Calculated properties

We ran r²SCAN on a single hafnium impurity atom in rhombohedral ordered W₀.₈₇₅Mo₀.₁₂₅ in R-3m and found that its heat of solution of Hf is -0.19 eV, its heat of solution of Hf at saturation is 0.30 eV and its change of volume by one atom of Hf is 3.9 Å³. We ran r²SCAN on a single hafnium impurity atom in monoclinic Zr₅TiN₆ in C2/m and found that its heat of solution of Hf is -3.13 eV, its heat of solution of Hf at saturation is -0.19 eV and its change of volume by one atom of Hf is 3.8 Å³. When a single hafnium impurity atom in monoclinic Nb₂V₂C₃ in C2/m is calculated with r²SCAN, the heat of solution of Hf is -1.02 eV, the heat of solution of Hf at saturation is 0.09 eV and the change of volume by one atom of Hf is 1.9 Å³.